Computed values

TiGeSi (space group F222), (110) surface, 8.4 Å film by DFT-PBEsol → nearest-neighbor distance averaged over all atoms 2.527 Å, film thickness (nucleus to nucleus) 7.483 Å, minimum nearest-neighbour distance 2.487 Å
VSnSe2S2, sheet by DFT-PBEsol → nearest-neighbor distance averaged over all atoms 2.430 Å, thickness between the outermost atoms 3.119 Å, cell parameter a 3.407 Å, b 6.394 Å, avg. distance from Se to its 3 NNs 2.576 Å, avg. distance from S to its 3 NNs 2.489 Å
NbGeSb (space group P4/nmm), (100) surface, 9.2 Å film by DFT-PBEsol → nearest-neighbor distance averaged over all atoms 2.706 Å, film thickness (nucleus to nucleus) 7.432 Å, minimum nearest-neighbour distance 2.595 Å
CoNiB2 (space group P21/m), (001) surface, 5.3 Å film by DFT-PBEsol → nearest-neighbor distance averaged over all atoms 1.891 Å, film thickness (nucleus to nucleus) 4.111 Å, minimum nearest-neighbour distance 1.789 Å
Ta2W2Mo (space group I4mm, no. 107), (110) surface plane, 9.1 Å thick layer by DFT-PBE → nearest-neighbor distance averaged over all atoms 2.705 Å, film thickness (nucleus to nucleus) 6.761 Å, minimum nearest-neighbour distance 2.634 Å
TaNb2N3 (space group Amm2), (010) surface, 8.8 Å film by DFT-PBEsol → nearest-neighbor distance averaged over all atoms 2.141 Å, film thickness (nucleus to nucleus) 7.182 Å, minimum nearest-neighbour distance 2.037 Å
TiSnO4, slab model of the (010) surface, ~10 Å thick ({110} of the parent tetragonal lattice), outermost O replaced by S by DFT-PBE → nearest-neighbor distance averaged over all atoms 2.053 Å, thickness between the outermost atoms 10.49 Å, nearest-neighbour separation between a substitutional atom and the host film 2.368 Å
BN (space group F-43m, no. 216), (110) surface plane, 6.4 Å thick layer by DFT-PBE → nearest-neighbor distance averaged over all atoms 1.512 Å, film thickness (nucleus to nucleus) 5.125 Å, minimum nearest-neighbour distance 1.459 Å